| crystal | symmetry | system | method | remark | result |
|---|---|---|---|---|---|
| In2Ga3BAs6 | Pmm2 | neutral Ga-on-In antisite (site 1 of 2), 24-atom cell, from the pure elements | r2SCAN meta-GGA | - | formation energy -0.30 eV |
| Mg<sub>3</sub>Cd<sub>3</sub>S<sub>2</sub>Se<sub>4</sub> | P3m1, #156 | Cl<sub>S</sub> (next to 4 Mg), 1 in 8 | r2SCAN meta-GGA | - | length of lattice vector a 4.252 Å; c-axis lattice parameter 20.47 Å; average bond length at the dopant site (4 nearest neighbors) 2.699 Å; change in average atomic volume 1.283 % |
| Mo3SnS6Se2 | P3m1 | - | BEEF-vdW | - | mean density of states in a window of roughly ±0.4 eV centred on E<sub>F</sub> 0.069 states/eV per atom |
| Cd<sub>4</sub>SSe<sub>3</sub> | Pmm2, #25 | As<sub>S</sub>, 1 in 4 | AM05 | doubtful: it includes the strain energy of another functional's geometry | ΔE<sub>sub</sub> 2.02 eV |
| Ti2TaMoAl8 | Pmm2 | Zn substituting for Al (site 3 of 8), 1 in 16 | r2SCAN meta-GGA | - | mean density of states in a window of roughly ±0.4 eV centred on E<sub>F</sub> 0.473 states/eV per atom |
| BaPdAlSi₂(100) | I4̄m2 | 4.3 Å film | PET-OMAD-S (machine-learned potential) | - | γ<sub>surf</sub> 0.85 J m-2 |
| Fr2TaOCl5 | I4mm | Br substituting for Cl (site 2 of 2), 1 in 20 | HSE06 hybrid DFT | - | length of lattice vector a 7.322 Å; c-axis lattice parameter 11.26 Å; avg. dopant–NN distance 2.582 Å; change in average atomic volume 0.490 % |
| silver bismuth tungstate | I-4, #82 | H<sub>i</sub><sup>0</sup>, 24-atom cell, from the pure elements | DFT-LDA | doubtful: it includes the strain energy of another functional's geometry | formation energy 0.84 eV |